Simulation summary

Compound  Symmetry  Theory  Single-crystal elastic constant C44 [GPa]  νH  Polycrystalline longitudinal elastic wave velocity vl [km/s]  Polycrystalline transverse sound velocity [km/s]  Debye characteristic temperature from elastic data [K]
HgPbO3  R-3  DFT (PBEsol)  7.89  0.410  3.545  1.383  191.5
AlCo2Ti3  P4/mmm  EAM (force field)  60.78  0.344  5.531  2.696  363.8